Computed values

| crystal | space group | system | lab value | theory | computed electronic band gap [eV] |
|---|---|---|---|---|---|
| O2Ti(010) | Pnma | 7.5 Å thick film | O2Ti (TiO2(B)): band gap = 3.0 eV (n-type) | DFT-PBEsol | 3.18 |
| As4CdGe2Zn | I-4 | - | - | LDA (VWN) | 0.00 |